DFT results

According to DFT (PBEsol), a neutral missing N atom (v_N) (site 1 of 3) in B3N2P (C222) (supercell of 72 atoms) has a calculated energy of the lowest unoccupied state relative to the highest occupied state of 0.000 eV.